[ωB97X-D3(BJ)] gaseous HfCpH3⁻, doublet, anion of: (cyclopentadienyl)trihydridohafnium: minimum H-Hf-H angle = 102 °, ∠(H–Hf–H)_max = 103 °
[r2SCAN+rVV10] a free-standing (-101) film of 8 cation layers cut from monoclinic (P21/c) ZrO2, 1×2 cell, bare (remark: not checked against measurements; the k-mesh can miss a band edge): IP (average of both sides) = 6.72 eV, E_ea averaged over the two sides = 2.38 eV, calculated band gap (counting any surface states) = 4.3 eV
[r2SCAN+rVV10] ZrO2 in the polar orthorhombic Pca2_1 structure doped with Ge at 6.25% of cation sites and containing uncompensated O vacancies at 1.56% of O sites, zero external stress, one special quasi-random Zr30Ge2O63 cell, domain-wall-free switching with interchange of the spacer and polar layers: average relative displacement of anions and cations on polarization reversal = 0.484 Å, average dynamical charge per anion along the switching path = -1.95 e
[optB88-vdW on rev-vdW-DF2 geometries] SiO2(0001) (α-quartz, 9.7 geminal SiOH/nm²), ordered monolayer of the silanetriol C2H8O3Si (O-H* + R-Si(OH)3 → O-Si(OH)2R* + H2O, R = ethyl), Γ = 3.25 molecules nm⁻², 2/cell (remark: this kind of calculation missed its lab check; such changes were mostly too negative; the silanes aren't cross-linked): change in work function after coating, taken as the vacuum-level step with band bending neglected = -0.92 eV
[PBE0-D3(BJ)//ωB97X-D3(BJ)] gas-phase ion-pair formation e⁻ + Ir(NMe2)2 → Ir(NMe2)⁺ + NMe2⁻ + e⁻ (remark: not checked against measurements; a ground state's spin is unsure): 0 K thermochemical threshold energy = 10.21 eV
[DFT-PBEsol] tetragonal YPd5Al2 (#139), DFT-r2SCAN optimised crystal structure: Sharvin conductance per unit area through the (001) plane = 0.242 ×10¹⁵ S/m², Sharvin conductance per unit area through the (100) plane = 0.370 ×10¹⁵ S/m², Sharvin conductance per unit area through the (110) plane = 0.416 ×10¹⁵ S/m², Sharvin conductance per unit area through the (101) plane = 0.370 ×10¹⁵ S/m², Sharvin conductance per unit area through the (111) plane = 0.409 ×10¹⁵ S/m²
[scalar-relativistic CCSD(T)] fluorine–chlorine neutral-atom pair in isolation, zero of energy at infinitely separated atoms, lowest electronic state obtained (remark: not checked against measurements): interaction energy ΔE_int at 0.35 Å = 1006.2 eV, interaction energy ΔE_int at 0.4 Å = 728.8 eV, interaction energy ΔE_int at 0.45 Å = 547.9 eV, interaction energy ΔE_int at 0.5 Å = 422.2 eV, interaction energy ΔE_int at 0.6 Å = 243.6 eV, interaction energy ΔE_int at 0.7 Å = 134.2 eV
[HSE06 + one-dimensional multiphonon theory] corundum (Al2O3), oxygen interstitial (O_i), spin magnetic moments of 0 and 1 μB in charge states 0 and -1, respectively (remark: one charge is never the lowest (negative U); other routes probably dominate; such values missed their lab check badly, and real capture can be far faster): direct non-radiative multiphonon capture cross-section for holes at room temperature, defect initially in charge state -1 = 1e-18 cm², direct non-radiative multiphonon capture cross-section for holes at 150 K, defect initially in charge state -1 = 1.2e-18 cm², direct non-radiative multiphonon capture cross-section for holes at 450 K, defect initially in charge state -1 = 1.7e-18 cm², direct multiphonon rate coefficient for hole capture at room temperature into the defect with initial charge q = -1 = 8.1e-12 cm³/s, apparent activation energy E_σ for hole capture at charge -1, from the cross-section near 300 K = 0.02 eV
[HSE06 (relaxed in HSE06) + transition-state theory with r2SCAN prefactors] V_O in amorphous In-Ga-Zn-O (In:Ga:Zn = 2:1:2 at. ratio), number of atoms: 161, sample index: 3 (remark: a learned potential made the glass; not checked against measurements): activation energy of the defect's diffusivity at charge +2, 100 to 400 °C = 1.31 eV, base-10 logarithm of the diffusivity prefactor D_0 in cm²/s in the +2 charge state, 100–400 °C = -1.9
[RPBE on r2SCAN geometries] TiN (100) (bare starting surface, added oxygen coverage 2.8 nm⁻²), recoil ejection of TiO from the surface, surface-normal impulse toward the vacuum on all of TiO, linked to the slab by 5 Ti–N bonds, its Ti located 1.65 Å below the uppermost atom, 0.71 nm² cell at 0 K (remark: not checked against measurements): energy to remove a neutral TiO fragment to infinity without any relaxation = 6.48 eV
[DFT-PBEsol] tetragonal (P42/nmc) Hf0.5Zr0.5O2 with Al on 12.5% of the cation sites, Ge on 6.25% of the cation sites and compensating vacancies on 3.12% of the O sites, stress-free, one quasi-random Hf13Zr13Al4Ge2O62 cell (remark: the same calculation in r2SCAN+rVV10 missed its lab check; the polar phase is strongly distorted; the tetragonal cell is distorted, and is tetragonal only on average): relative energy (polar Pca2_1 phase = 0) = -78.6 meV per formula unit
[DFT-PBEsol] Pt, substitutional cobalt (Co_Pt) (remark: this method missed its lab check): ΔE_f at a hydrostatic volume change ΔV/V_0 = -1.5% = -98 meV, ΔE_f at a hydrostatic volume change ΔV/V_0 = +1.5% = 89 meV, formation energy shift under -2% in-plane biaxial strain on (111) = -90 meV, formation energy shift under +2% in-plane biaxial strain on (111) = 108 meV, strain-induced shift in formation energy, uniaxial stress along [100], ε = -1% = -11 meV, strain-induced shift in formation energy, uniaxial stress along [100], ε = +1% = 11 meV
[r2SCAN+rVV10] one chromium atom on an unsupported 1T-HfSe2 monolayer with two selenium vacancies, one on each side, at the closest possible distance, at its adsorption site (remark: the spin state depends on the k-mesh): Hirshfeld magnetic moment of Cr = 4.23 μ_B, total magnetic moment = 2 μ_B
[ωB97M-V//r2SCAN+rVV10] AlN(10-10) fully covered by NH2 on the top Al sites and H on the top N sites, one per site, reaction N-H* + Sn(NMe2)4 → N-Sn(NMe2)3* + HNMe2 (first ligand exchange), 0.93 nm² simulation cell (remark: r2SCAN+rVV10 missed its lab check on barriers; a higher saddle may lie on the way; a lower path may exist; crowded by its periodic images): transition-state energy relative to the adsorbed state = 1.01 eV, transition state energy with respect to the isolated reactants = 0.07 eV, reverse reaction barrier relative to the adsorbed product state = 0.73 eV, overall reaction barrier, maximum energy rise from any state to a subsequent state, including product desorption = 1.01 eV
[unimolecular rate theory on PBE0-D3(BJ)] gaseous AlH(CH3)F, 10 Pa in 100 Pa of N2 (remark: the same calculation in ωB97M-V missed its lab check on main-group rates): log k upper limit (base 10, k in s⁻¹) for total one-step unimolecular decomposition at 100 °C = -29.5, log k upper limit (base 10, k in s⁻¹) for total one-step unimolecular decomposition at 200 °C = -19.8, log k upper limit (base 10, k in s⁻¹) for total one-step unimolecular decomposition at 300 °C = -13.5, log k upper limit (base 10, k in s⁻¹) for total one-step unimolecular decomposition at 400 °C = -9.2, temperature for an upper-limit total one-step unimolecular decomposition rate of 0.01 s⁻¹ = 700 °C
[DFT-HSE06] Si, antimony–nitrogen complex (Sb_Si–N_i), charge +1, spin 1/2, about Cs symmetry, nucleus: N with 3 Si at 1.73 to 1.77 Å, part of the defect, 1.73 Å from the atom with the most spin (remark: sensitive to the k-mesh; rough, as it's sensitive to the k-mesh): isotropic part of the nitrogen-14 hyperfine tensor = 4.20 MHz, ¹⁴N anisotropic hyperfine constant b (A∥ = a + 2b) = 1.05 MHz
[DFT-PBEsol] (Sc, Ta)-codoped t-ZrO2 (P42/nmc) with dopants on 12.5% and 12.5% of cation sites, respectively, no applied stress, one SQS realization with cell contents Zr24Sc4Ta4O64 (remark: not checked against measurements): minimum pseudocubic lattice parameter = 5.051 Å, middle pseudocubic lattice parameter = 5.060 Å, longest pseudocubic lattice parameter = 5.175 Å
[DFT-r2SCAN] amorphous In-Ga-Zn oxide (In:Ga:Zn = 1:1:4), Zn atom (bonded to 4 O; 3.47 Å from the defect) at an O vacancy holding one H (charge -1; as H on metal; the missing O was bonded to 1 In and 3 Zn; nearest metals Ga at 1.5 Å, In at 1.8 Å, Zn at 2.5 Å, Zn at 2.6 Å and Zn at 3.3 Å) (remark: such values missed their lab check; a learned potential made the glass; metals trap two of the electrons, and in HSE06 such forms are almost never as stable as charge +1; the sign means little, as η is near 1): ⁶⁷Zn quadrupole coupling C_Q (eQV_zz/h) = 17.1 MHz, asymmetry parameter of the nuclear quadrupole interaction = 0.92
[r2SCAN+rVV10] ZrO2, tetragonal, S.G. P42/nmc, 6.25% of cation sites occupied by Si, ε_xx = ε_yy = -1% referred to the polar phase's (111) plane, this phase's own lowest-energy orientation, one SQS realization, Zr30Si2O64 (remark: the tetragonal cell is distorted, and is tetragonal only on average): average Bader charge per Si atom = 3.30 e, average Bader charge per Zr atom = 2.70 e, average Bader charge per O atom = -1.37 e
[r2SCAN ΔSCF on r2SCAN+rVV10 geometries] amorphous InGaZnO4 with 6.9 OH per nm², surface Zn atom (bonded to 3 O, and to Cl of the adsorbate; 3.4 Å below the adsorbate-free surface's top heavy atom) beside intact adsorbed BCl3, coverage 0.86 per nm² (remark: its lab check passed, but had no case like this; one small patch, and a learned potential made the glass; the surface is metastable, as it has a lower form; its calibration, in a metal, may not carry over; a bond of the surface opens): Zn 2p3/2 XPS binding energy referred to the vacuum level of the surface before adsorption and calibrated to a single measured peak = 1026.34 eV
[ωB97X-D3(BJ)] MoO2Cl···SiH3Cl product complex formed by gas-phase abstraction from MoO2Cl2 by SiH3, in the doublet electronic state: Mo–Cl distance (bond broken in the reaction) = 2.50 Å, Mayer bond order of the Mo–Cl bond broken in the reaction = 0.44, Si-Cl internuclear distance for the bond formed in going from reactants to products = 2.14 Å, silicon-chlorine bond order from Mayer analysis for the bond that the reaction forms = 0.85
[rev-vdW-DF2] MoCp2(NH) adsorbed on Mo/N-terminated β-Mo2N(001) (remark: the program warned about an electronic state; some starts fell apart, so it may be short-lived): longest carbon-carbon bond length in the adsorbate = 1.51 Å, longest intra-adsorbate C-H bond length = 1.15 Å, Mo–N bond length in the adsorbate = 1.90 Å
[rev-vdW-DF2] the reaction AlH3(N(CH3)3)* → AlH3* + N(CH3)3* on Cu(111) (remark: it probably has a faster way to split): breaking Al-N bond distance at the TS = 3.51 Å, imaginary frequency of the transition state (magnitude, rigid slab) = 56 cm⁻¹, Q_ads^TS (Bader, net) = 0.29 e, ZPE difference between transition state and initial state = -0.08 eV
[optB88-vdW//r2SCAN+rVV10] clean ruthenium (0001) surface, RuO4 adsorbed on a full inhibitor layer of methanesulfonic acid (bound by MeSO3H → CH3SO3* + ½ H2; 5.7 per nm²), less one molecule per cell,, 1.57 nm² periodic slab model (remark: not checked against measurements; its electronic state is in doubt): non-dissociative adsorption energy (negative if bound) = -2.93 eV
[HISS] germanium on the gallium site with added hydrogen near the interface of a-HfO2 on a-InGa3Zn2O8, a-InGa3Zn2O8 side of interface 1, d = 3.3 Å (remark: one site in one model; includes a wider rearrangement of the stack; not checked against measurements): passivation energy with respect to molecular H2 for E_F at midgap of amorphous InGa3Zn2O8 (exothermic < 0) = -2.07 eV
[DFT-PBEsol] Pca2₁ ZrO2 with Sc on 6.25% and Ta on 6.25% of the cation sites, no applied stress, one SQS realization with cell contents Zr28Sc2Ta2O64 (remark: not checked against measurements): a-axis length = 5.245 Å, unit-cell edge b = 5.035 Å, lattice constant c = 5.058 Å
[transition-state theory on HSE06-D3(BJ)//r2SCAN+rVV10] β-Si3N4(0001) (NH2: 6.0 nm⁻², NH: 6.0 nm⁻²), etch step (*N)SnF3 + HF(g) → *NH + SnF4(g) (HF breaking the last Sn-N back bond; once the site has reacted with 2 HF; Sn in place of the reacting Si atom; the site also has a dative bond to *NH; the site also has a dative bond to *NH2), lateral cell size: 1.50 nm² (remark: r2SCAN+rVV10 missed its lab check on barriers; the products lie above the transition state): decadic logarithm of the barrier-crossing frequency per vacant site in s⁻¹ from the gas at 1 Torr and 250 °C = -3.4, decadic logarithm of the barrier-crossing frequency per vacant site in s⁻¹ from the gas at 1 Torr and 600 °C = -1.0, log10 of the elementary-step rate constant in s⁻¹ from the adsorbed state at T = 25 °C = -9.0, log10 of the elementary-step rate constant in s⁻¹ from the adsorbed state at T = 250 °C = 0.1, log10 of the elementary-step rate constant in s⁻¹ from the adsorbed state at T = 600 °C = 5.0
[DFT-r2SCAN] GaAs, oxygen interstitial (O_i), q = -2 (remark: such values missed their lab check; one k-point can split like atoms by about 0.3 eV): average change in arsenic 3d binding energy from its perfect-crystal value for 6 atoms 3.0 Å from the defect center (initial-state approximation) = -0.69 eV
[transition-state theory on ωB97M-V//r2SCAN+rVV10] H-terminated 4H-SiC(0001) (one H per surface Si atom), HfCl4 adsorbed, 0.98 nm² periodic slab model (remark: not checked against measurements; on the hexagonally stacked one of this polytype's two terraces): log10 of the molecular desorption rate constant in s⁻¹ at 150 °C = 12.6
[ωB97M-V//ωB97X-D3(BJ)] the gas-phase dissociative ionization e⁻ + 4-CF3C6H4NH2 → C7H5F3N (SMILES [NH]c1ccc(C(F)(F)F)cc1) + H⁺ + 2 e⁻, parent molecule: 4-(trifluoromethyl)aniline: 0 K thermochemical threshold energy = 17.44 eV
[HSE06-D3(BJ)//r2SCAN+rVV10] amorphous HfO2 with 6.7 OH per nm², reaction HfCl4 → HfCl3* + Cl* at a full inhibitor layer of trimethoxy(propyl)silane (bound by Si(nPr)(OMe)3 + H* → SiC5H13O2* + CH4O; 2.5 per nm²), less one molecule per cell,, 1.19 nm² cell (remark: not checked against measurements; one patch of a glass that a learned potential made): adsorbed-product state energy with respect to the isolated reactants = -1.42 eV
[DFT-r2SCAN] hexagonal GaN (#186), Sb substituting for N at the I2 intrinsic stacking fault on (0001), q = 0: QTAIM charge of Sb in the site adjacent to the fault plane = -0.67 e, nearest-neighbour distance of Sb at the site closest to the fault plane = 2.365 Å, antimony Bader net charge away from the fault (bulk-like site) = -0.71 e, Sb nearest-neighbour distance far from the fault plane = 2.37 Å, relaxation volume at a bulk-like site far from the fault plane = 24.5 Å³